DFT results

CuPdPt₂Zn₂ (P4/mmm) was studied in r²SCAN, where its mass density equals 13.86 g/cm3, its energy relative to the most stable decomposition products equals 14 meV/atom, its cohesive energy equals 4.20 eV per atom and its N(E_F) equals 0.27 per eV per atom.
AsBaISr (R3m) was studied in r²SCAN, where its mass density equals 4.53 g/cm3, its energy relative to the most stable decomposition products equals 6 meV/atom and its cohesive energy equals 3.72 eV per atom.